Within rev-vdW-DF2, the band of the Ga-O stretch of OH bonded to Ga (one mode per cell) at the reacting site after the step O-H* + O-ZnEt* → (O)2Zn* + C2H6 (earlier: ZnEt2 binds at O-H and loses Et as C2H6) on a-InGaZnO<sub>4</sub> with 6.9 surface OH sites per nm² (simulation cell of 1.2 nm²) (remark: one small patch, and a learned potential made the glass; the product may have lower forms) is found to have a mean length of the stretching bonds of 1.836 Å.